When interstitial O atom in the vicinity of the a-Al2O3/a-In3GaZn2O8 interface (2.5 Å into the amorphous In3GaZn2O8 from interface 2, bonded to 1 Ga + 2 In + 1 Zn at charge +1, bonded to 3 In + 1 Zn at charge -2) is calculated with HSE06 (remark: one site in one model; one charge is only metastable; the glass itself may hold the carrier; not converged with the cell's size; this method missed its lab check), the thermodynamic charge-state transition energy (0/-1) measured from the valence band top of amorphous In3GaZn2O8 is 2.57 eV, the energy from the 0/-1 transition level up to the amorphous In3GaZn2O8 CBM is -0.31 eV, the thermodynamic charge-state transition energy (0/-1) measured from the valence band top of amorphous Al2O3 is 3.06 eV and the energy from the 0/-1 transition level up to the amorphous Al2O3 CBM is 2.37 eV.
When an O vacancy with added NH near the interface of amorphous HfO2 on amorphous In3GaZn2O8 (0.5 Å into the amorphous In3GaZn2O8 from interface 1) is calculated with TASK (remark: one site in one model; a metastable level in HSE06; the glass itself may hold the carrier; the passivant doesn't stay bonded at the defect; includes a wider rearrangement of the stack; its depth differs with its charge; the same calculation in HSE06 missed its lab check), the thermodynamic charge-state transition energy (+2/+1) measured from the valence band top of amorphous In3GaZn2O8 is 0.21 eV.